DFT (PBEsol) predicts that LiCu2AgCl4 [I-4] has a mean atomic volume of 20.7 Å3/atom. DFT (PBEsol) predicts that Zr substituting for Ta (next to 3 Ge, 5 Si, 2 Ta and 2 Ti) in Ta2Ti6Si5Ge3 [Pm] (1 in 4) has a substitution energy of -0.67 eV. r²SCAN+D3(BJ) gives a neutral Va_Cd center (next to 4 S) in ordered CdS₀.₈Se₀.₂ [I-4] (calculated in a cell of 30 atoms) (remark: doubtful: the moment doesn't fit the electron count, so bands are partly filled on this k-mesh) a net μ_spin per cell of 1.763 μ_B and a maximum spin magnetic moment on a single atom of 0.202 μ_B. PET-OMat-S (machine-learned potential) predicts that MnW₂B₄ [Immm] has a mean atomic volume of 9.4 Å3/atom. DFT-LDA predicts that Pt₃Ni₇ [Pmm2] has a magnetic moment per atom of 0.52 μB/atom. r2SCAN meta-GGA predicts that AuSnBi₂(100) [Pmmn] (film thickness 7.8 Å) has a WF of 4.31 eV. HSE06 hybrid DFT gives PdAuIn₄(101) [P4/mmm] (film thickness 3.7 Å) (remark: doubtful) a WF of 3.97 eV. r2SCAN meta-GGA gives a Be_Ge center in Mn₃Ge [P6₃/mmc] (16.7% Be substitution) a mean density of states in a window of roughly ±0.4 eV centred on E_F of 0.689 states/eV per atom, a degree of spin polarisation around E_F of -34.71 %, a net μ_spin per cell of 60.9 μ_B and a maximum spin magnetic moment on a single atom of 3.506 μ_B. r2SCAN meta-GGA gives In substituting for Mg in MgHf2Zr [P4mm] (1 in 9) a substitution energy of -1.08 eV. PBE0 predicts that In2AsBi [I-42d] (remark: doubtful) has a calculated maximum gap around the Fermi energy of 1.014 eV and a calculated energy gap between occupied and unoccupied states of 1.014 eV. optB88-vdW gives an In_Cd center (site 2 of 4) in ordered Mg₀.₂Cd₀.₈S₀.₄Se₀.₆ [Cm] (1 in every 12 substituted) a calculated maximum gap around the Fermi energy of 0.508 eV and a calculated energy gap between occupied and unoccupied states of 0.000 eV. r2SCAN meta-GGA predicts that ordered Sr₀.₇₅Ca₀.₂₅O₃ [C2] has a formation energy from the elements of -1.56 eV atom⁻¹. BEEF-vdW gives the (010) surface of ScZrZn2 [Cmcm] (9.3 Å film) (remark: doubtful: it includes the strain energy of another functional's geometry) a specific surface energy of 1.51 J/m². N12 gives Hg₂ZnTe₃(010) [Cc] (film thickness 13.5 Å) (remark: doubtful: it includes the strain energy of another functional's geometry) a specific surface energy of 0.13 J/m². HSE06 hybrid DFT gives a (110)-oriented film of LaAgCu (~8 Å thick, indexed on the ordered crystal's axes, outermost La replaced by Lu) a calculated energy gap of 0.00 eV. DFT (PBEsol) gives NdScGe [I4/mmm] a magnetic moment per atom of 1.33 μB/atom.